DFT results

## LiBeGe$_2$P (space group P3m1)
r2SCAN results
mean atomic volume: 16.3 Å³/atom